Simulation summary

* (010) TiTaSiGe surface (Cm), 5.3 Å thin film: DFT (PBE) E$_{surf}$ 1.7 J m⁻²
* (100) perovskite SrSnO$_{3}$ surface (Pnma), 8.7 Å thin film: DFT (PBEsol) (remark: doubtful: it includes the strain energy of another functional's geometry) E$_{surf}$ 1.3 J m⁻²